Simulation summary

| formula | symmetry | theory | mean distance between the vanadium site and the 14 closest atoms [Å] |
|---|---|---|---|
| TiVGe$_{2}$Si$_{2}$ | No. 5 | r2SCAN | 2.834 |
| VTiSiGe$_{3}$ | No. 5 | r2SCAN | 2.863 |